{"formula": "hydroxylated monoclinic HfO2(-111), with 2.3 terminal OH and 2.3 bridging OH per nm²", "case": "reaction O-H* + ZnCl2 → O-ZnCl* + HCl (first ligand exchange), 1.31 nm² cell", "xc": "r²SCAN+rVV10", "highest occupied level of the slab (before the step, relative to vacuum) [eV]": -7.02, "lowest unoccupied level of the slab (before the step, relative to vacuum) [eV]": -2.18, "change in the cell's outward dipole (at the transition state, from the surface before the step) [e Å]": -0.04}
{"formula": "monoclinic O₂Zr", "sg": "P2₁/c", "case": "Ta_Zr-N_O complex, charge +1, spin 1/2, on the O site with 3 Zr at a mean 2.09 Å, about C1 symmetry, nucleus: Ta with 6 O at 1.93 to 2.20 Å and 1 N at 2.03 Å, part of the defect, 2.03 Å from the atom with the most spin", "xc": "DD-PBE0 on HSE06 geometries", "remark": "transition-metal guests' couplings missed their lab check; this charge is never the stable one; the isotropic part lacks core polarization", "axial ¹⁸¹Ta hyperfine coupling b (A∥ = a + 2b) [MHz]": -3.29}
{"formula": "vacant O site with NH introduced, near the interface of amorphous Al₂O₃ on amorphous SiO₂", "case": "within non-crystalline Al₂O₃, 0.6 Å from interface no. 1", "xc": "HISS", "remark": "one site in one model; shallow levels aren't counted", "stable charge with the Fermi level at the VBM of amorphous Al2O3 [e]": 2, "stable charge with the Fermi level at the CBM of amorphous Al2O3 [e]": 0.00}
{"formula": "am-Ga₂O₃", "case": "O atom (bonded to 3 Ga; 3.29 Å from the defect) at interstitial H (charge -1; as a hydroxyl; nearest metals Ga at 2.5 Å, Ga at 2.5 Å, Ga at 2.8 Å, Ga at 2.9 Å and Ga at 3.1 Å)", "xc": "HSE06 on r²SCAN geometries", "remark": "such values missed their lab check; a learned potential made the glass; metals trap two of the electrons", "quadrupole coupling C_Q of ¹⁷O [MHz]": 6.01}
{"formula": "diffusion of the pair of substitutional Mg and a vacancy on Si sites along the (112)[1-10] symmetric tilt grain boundary in C11b MoSi2", "xc": "RPBE", "remark": "not checked against measurements", "migration barrier (along [1-10]) [eV]": 2.06, "migration barrier (along [11-1]) [eV]": 3.08, "migration barrier in the easiest direction minus the bulk's [eV]": 1.28, "migration barrier in the easiest direction minus the bulk's, plus the segregation energy [eV]": -0.89}
{"formula": "Hf₀.₅Zr₀.₅O₂ on SiO₂/Si(001)", "case": "Hf atom (bonded to 1 H at 2.00 Å and 6 O at 2.06 to 2.28 Å; bonded to the added H; 4.8 Å into the amorphous Hf0.5Zr0.5O2 from the SiO2/Hf0.5Zr0.5O2 interface nearest the channel's upper face) at interstitial H (charge -1; 4.4 Å into the amorphous Hf0.5Zr0.5O2 from the SiO2/Hf0.5Zr0.5O2 interface nearest the channel's lower face) in a stack", "xc": "PBEsol ΔSCF on HSE06 geometries", "remark": "atoms' shifts narrowly missed their lab check; one small model of the interface; includes a wider rearrangement of the stack; a final state kept from drawing electrons into an empty level; the frozen core made Hf's shifts 21% too large in test molecules; not converged with the cell's size", "core-level Hf 4f binding-energy shift (relative to the mean line inside the amorphous Hf0.5Zr0.5O2 without the defect) [eV]": -0.13, "initial-state part of the Hf 4f shift (relative to the mean line inside the amorphous Hf0.5Zr0.5O2 without the defect) [eV]": -0.05}
{"formula": "beta-N₄Si₃", "case": "Hᵢ-C_N complex, at the N site with 3 Si neighbors (average distance 1.74 Å), spin moment 1 μB in the -1 charge state and 0 μB in the -2 charge state, with the -1 charge state in a metastable structure", "xc": "r²SCAN + one-dimensional multiphonon theory with HSE06 coupling", "remark": "one charge is never the lowest (negative U); the pair isn't bound at some charges; one vibration describes it poorly; such values missed their lab check badly, and real capture can be far faster", "direct multiphonon capture cross-section at 300 K (electron capture at charge -1) [cm²]": 7.8e-19}
{"formula": "AlN(101̄0) surface with each top-layer Al capped by one NH₂ and each top-layer N by one H", "case": "band of the wag of NH2 bonded to Al and Hf (mixed with the twist of NH2 bonded to Al and Hf; one mode per cell) at the reacting site after the step N-H* + HfCl4 → N-HfCl3* + HCl, supercell cross-section 0.9 nm²", "xc": "PBEsol", "remark": "not checked against measurements; the product may have lower forms; rough, from few k-points", "infrared intensity (per cell, summed over both in-plane directions) [km/mol]": 130}
{"formula": "amorphous oxide with a metal composition of In:Ga:Zn = 1:4:1", "case": "O atom (bonded to 1 In and 2 Ga; 3.69 Å from the defect) at an O vacancy holding one H (charge -1; as H on metal; the missing O was bonded to 1 In and 2 Ga; nearest metals Ga at 1.8 Å, Ga at 2.0 Å, In at 2.5 Å, Zn at 3.3 Å and Ga at 3.4 Å)", "xc": "LAK on r²SCAN geometries", "remark": "such values missed their lab check; a learned potential made the glass; it may ionize in a larger cell; metals trap two of the electrons, and in HSE06 such forms are almost never as stable as charge +1", "quadrupole coupling C_Q of ¹⁷O [MHz]": 5.98}
{"formula": "HfO₄Zr", "sg": "P2₁", "case": "S_O center, ordered alloy, substitution at a 2a site surrounded by 2 zirconium, 1 hafnium and 1 oxygen atoms on average 2.21 Å away, atoms exchanged with the pure elemental phases", "xc": "HSE06", "remark": "an unsure finite-size correction; not checked against measurements", "formation energy with Fermi level at valence band top (charge +6) [eV]": -5.17}
{"formula": "isolated Au(ads) at step B (triangular microfacet) of Os(0001)", "xc": "PBEsol", "energy at the step's foot relative to the terrace [eV]": -0.581}
{"formula": "Si₃Ge (space group P-4m2) with substitutional P occupying 0.521% of the Si sublattice (1.9×10²⁰ atoms/cm³)", "case": "ordered alloy, periodic charge-neutral dopants, site bordering 4 Si, lattice of the undoped alloy from r2SCAN, site point group -42m, no spin-orbit coupling", "xc": "LAK on r²SCAN geometries", "remark": "the same calculation in HSE06 missed its lab check; another form is close in energy, and other methods may prefer it", "optical effective mass (undoped host with as many electrons in rigid bands) [m_e]": 0.443, "unscreened plasma energy (undoped host with as many electrons in rigid bands) [eV]": 0.766}
{"formula": "clean (0001) surface of titanium", "case": "C atom (in C4H10NSi; bonded to 3 H and N; one of 2 alike) of reacted SiMe2(NMe2)2 (split into C4H10NSi (on Ti), 2 × H (on Ti) and C2H6N (on Ti)), 0.84 nm⁻² coverage", "xc": "RPBE ΔSCF on r²SCAN+rVV10 geometries", "remark": "not checked against measurements; other products may be lower; the hole is probably overscreened in this small cell; a charge-transfer final state, so the main line may lie higher", "core-level C 1s binding-energy shift (relative to C bonded to 3 H and N in gaseous SiMe2(NMe2)2, after adding the adsorbate-free surface's work function) [eV]": -0.59}
{"formula": "bare (100) face of Si with tilted dimers in p(2×2) periodicity", "case": "one impact of a neutral 25 eV N atom, incidence along the surface normal, lateral distance 1.79 Å to an Si at the top and 0.84 Å to an Si 1.4 Å below the top, slab temperature 0 K, at peak projectile force", "xc": "r2SCAN", "remark": "not checked against measurements; one trajectory, not a mean", "potential energy (relative to the slab at rest and the projectile far away) [eV]": 6.65}
{"formula": "anatase O₂Ti", "sg": "I4₁/amd", "case": "Zn_Ti center, charge state -1, total spin 1/2, approximate point group C2v", "xc": "DD-PBE0 on HSE06 geometries", "remark": "this charge is never the stable one", "net spin on all the O atoms [electrons]": 1.05, "net spin on all the Ti atoms [electrons]": -0.06, "net spin on all the Zn atoms [electrons]": 0.00}
{"formula": "hexagonal La₂O₃", "sg": "P3̄m1", "case": "Zn_La center, q = -2, S = 1/2, approximate Cs symmetry", "xc": "r²SCAN on HSE06 geometries", "remark": "this charge is never the stable one", "net spin on all the La atoms [electrons]": 0.16, "net spin on all the O atoms [electrons]": 0.37, "net spin on all the Zn atoms [electrons]": 0.47}
{"formula": "α-Al₂O₃", "case": "Zr_Al-Zr_Al complex, charge +1, spin 1/2, about D3 symmetry, nucleus: Zr with 6 O at 2.02 to 2.16 Å, part of the defect and with the most spin, mean of 2 alike", "xc": "PBEsol on HSE06 geometries", "remark": "hardly checked against measurements for such a metal; much of the isotropic part may be the PAW potential's error; the isotropic part is numerically unsure by about 3 MHz; the orbital term is left out, and may be large; the isotropic part lacks core polarization", "isotropic ⁹¹Zr hyperfine coupling a [MHz]": 16.4}
{"formula": "tetragonal BaTiO₃(001) thin film (space group P4mm) with platinum (001) top and bottom electrodes shorted together", "case": "17 cation planes thick, ending in TiO2, fcc Pt strained to fit the film, abrupt single-domain model, with Hf in place of all the outermost cations at its top interface, polarized toward the top interface, reached by spontaneous reversal from the opposite polarity", "xc": "r²SCAN+rVV10", "remark": "not checked against measurements", "out-of-plane zero-field polarization of the structure in the film's middle [μC/cm²]": 35.9, "electric displacement field in the film's middle [μC/cm²]": 36.2, "out-of-plane strain in the film's middle (relative to the bulk at the same in-plane lattice) [%]": 0.2, "mean out-of-plane polar cation-anion offset in the bulk [Å]": 0.14}
{"formula": "ligand exchange Sb(N(CH₃)₂)3 + AlH₃ → SbH(N(CH₃)₂)2 + AlH₂(N(CH₃)₂) in the gas phase", "xc": "PBE0-D3(BJ)//ωB97X-D3(BJ)", "remark": "not checked against measurements; the saddle lies below the separated products", "activation enthalpy at 298 K (from separated reactants, singlet path) [kJ/mol]": -95.8}
{"formula": "bare Ir(111)", "case": "band of the rock of CH3 bonded to Ir (2 modes per cell) at the reacting site before the step Me* → CH2* + H* (earlier: Me is adsorbed alone), 1.0 nm² cell", "xc": "r²SCAN+rVV10", "remark": "not checked against measurements", "infrared intensity (per cell, field normal to the surface) [km/mol]": 0.0}
{"formula": "gaseous MnI3", "case": "name: manganese triiodide", "xc": "G0W0@ωB97X-D3(BJ)//ωB97X-D3(BJ)", "remark": "not checked against measurements; spin-contaminated", "binding energy of occupied level 1 (counted from the highest, with levels of like energy grouped) [eV]": 9.2, "binding energy of occupied level 2 (counted from the highest, with levels of like energy grouped) [eV]": 9.4, "binding energy of occupied level 3 (counted from the highest, with levels of like energy grouped) [eV]": 9.5, "binding energy of occupied level 4 (counted from the highest, with levels of like energy grouped) [eV]": 9.7, "binding energy of occupied level 5 (counted from the highest, with levels of like energy grouped) [eV]": 9.9, "binding energy of occupied level 6 (counted from the highest, with levels of like energy grouped) [eV]": 10.1}
{"formula": "HfO₂ with the monoclinic P21/c structure and dual cation substitution by Ca (6.25%) and Nb (12.5%)", "case": "fully relaxed, single Hf₂₆Nb₄Ca₂O₆₄ SQS", "xc": "LDA", "remark": "not checked against measurements", "mean optical permittivity": 5.17}
{"formula": "F-decorated V_O near the interface between Al₂O₃ and GaN(0001)", "case": "1.1 Å into amorphous Al₂O₃ from interface 1 (Ga face, (0001), of GaN)", "xc": "r2SCAN", "remark": "one site in one model; not checked against measurements", "binding energy (positive if bound) relative to a free F atom (charge 0 before and after) [eV]": 5.54}
{"formula": "polar orthorhombic (Pca21) ZrO₂ with Tb on 18.8% of the cation sites and compensating vacancies on 4.69% of the O sites", "case": "fully relaxed, single Zr₂₆Tb₆O₆₁ SQS", "xc": "r2SCAN", "remark": "not checked against measurements; the polar phase is strongly distorted; a more distorted form of the stress-free polar phase is lower", "mean optical permittivity": 4.81}
{"formula": "amorphous oxide with a metal composition of In:Ga:Zn = 1:2:1", "case": "H atom (neighbours In at 1.79 Å (which has 5 O), Ga at 2.02 Å (5 O), Zn at 2.04 Å (4 O); nearest O at 2.37 and 2.41 Å) at an O vacancy with one H 3.8 Å away (charge 0; as H on metal; the missing O was bonded to 1 In and 2 Ga; the metals nearest to the vacant site are In at 1.5 Å, Ga at 1.8 Å, Zn at 2.3 Å, Ga at 2.8 Å and Zn at 3.7 Å)", "xc": "HSE06 on r²SCAN geometries", "remark": "not checked against measurements; a learned potential made the glass; this form is never the stable one in HSE06", "isotropic ¹H hyperfine coupling [MHz]": 18, "principal ¹H hyperfine value (smallest in size) [MHz]": 17.0, "principal ¹H hyperfine value (middle in size) [MHz]": 17.3, "principal ¹H hyperfine value (largest in size) [MHz]": 19.6}
{"formula": "a free-standing (0001) film of 10 cation layers cut from wurtzite (P63mc) ZnO", "case": "2×2 cell, with 2 × (F⁻ added on the positive face and H⁺ added on the negative face) per 36 Å² cell", "xc": "r²SCAN+rVV10", "remark": "not checked against measurements", "mean bond length in cation layer 1 (counted from the polarization's positive face) [Å]": 2.020, "mean bond length in cation layer 2 (counted from the polarization's positive face) [Å]": 1.975, "mean bond length in cation layer 3 (counted from the polarization's positive face) [Å]": 1.971, "mean bond length in cation layer 4 (counted from the polarization's positive face) [Å]": 1.971, "mean bond length in cation layer 5 (counted from the polarization's positive face) [Å]": 1.971, "mean bond length in cation layer 6 (counted from the polarization's positive face) [Å]": 1.970}
{"formula": "NNb", "sg": "P6̄m2", "case": "Cr_Nb center, Δμi ≤ 0 and vacancy E_f ≥ 0 as the only bounds on the rich limits, no limits from other compounds", "xc": "r2SCAN", "remark": "not checked against measurements", "solution energy (Nb-rich, Cr from bulk Cr) [eV]": 2.24, "solution energy (N-rich, Cr from bulk Cr) [eV]": -0.42}
{"formula": "amorphous In-Ga-Zn oxide (In:Ga:Zn = 2:3:1)", "case": "Ga atom (bonded to 4 O; 3.13 Å from the defect) at interstitial H (charge -1; as a hydroxyl; nearest metals Ga at 2.5 Å, In at 2.7 Å, Ga at 2.9 Å, In at 2.9 Å and Ga at 3.1 Å)", "xc": "r2SCAN", "remark": "not checked against measurements; a learned potential made the glass; metals trap two of the electrons, and in HSE06 such forms are almost never as stable as charge +1; without the cell's charged background, about 0.2 eV higher per unit of positive charge; with the core hole its sign may differ", "initial-state Ga 1s binding-energy shift (relative to its element's mean in the defect-free film) [eV]": -0.19, "initial-state Ga 1s binding-energy shift (relative to the same atom without the defect) [eV]": 0.01}
{"formula": "amorphous oxide of In and Ga in the atomic ratio 3:1", "case": "In atom (bonded to 5 O; 3.85 Å from the defect) at interstitial H (charge -1; as H on metal; nearest metals In at 1.9 Å, In at 2.0 Å, Ga at 2.7 Å, In at 3.2 Å and In at 3.2 Å)", "xc": "r2SCAN", "remark": "not checked against measurements; a learned potential made the glass; usually not the lowest form at this charge; includes a lasting rearrangement of the glass; without the cell's charged background, about 0.2 eV higher per unit of positive charge; with the core hole its sign may differ", "initial-state In 1s binding-energy shift (relative to its element's mean in the defect-free film) [eV]": -0.18, "initial-state In 1s binding-energy shift (relative to the same atom without the defect) [eV]": -0.03}
{"formula": "wurtzite GaN", "sg": "P63mc", "case": "Ge on Ga's site next to Mn on Ga's site, charge +1, spin 2, about C1 symmetry, nucleus: Ga with 4 N at 1.94 to 1.95 Å, 3.16 Å from the atom with the most spin", "xc": "PBEsol on HSE06 geometries", "remark": "the isotropic part lacks core polarization", "isotropic ⁶⁹Ga hyperfine coupling a [MHz]": 20.1, "axial ⁶⁹Ga hyperfine coupling b (A∥ = a + 2b) [MHz]": 1.21}
{"formula": "Ru substitution for Si at the (114)[11̄0] symmetric tilt GB in C11b-type WSi₂", "case": "solute coverage of one atom per 0.82 nm²", "xc": "RPBE", "remark": "not checked against measurements; the fracture surfaces are metastable", "Rice-Wang change in the work of separation per solute atom (negative if embrittling) (solute left where the cleavage finds it) [eV]": 1.29}
{"formula": "amorphous oxide with a metal composition of In:Ga:Zn = 3:1:1", "case": "O atom (neighbours Zn at 1.93 Å (which has 4 O), In at 2.10 Å (5 O), In at 2.18 Å (6 O), In at 2.22 Å (6 O)), defect-free, melt-quenched sample 5, broadened by 1 eV, energy scale aligned to the experimental peak of ZnO", "xc": "r²SCAN with half a core hole", "remark": "such values missed their lab check; a learned potential made the glass", "onset of the O K-edge absorption (where the cross-section reaches 0.25 Mb) [eV]": 531.94, "centroid of the O K-edge absorption (over 528 to 548 eV) [eV]": 538.63, "peak energy of the O K-edge absorption (1st of 4 peaks) [eV]": 533.9, "peak energy of the O K-edge absorption (2nd of 4 peaks) [eV]": 536.2, "peak energy of the O K-edge absorption (3rd of 4 peaks) [eV]": 537.9, "peak energy of the O K-edge absorption (4th of 4 peaks) [eV]": 540.7}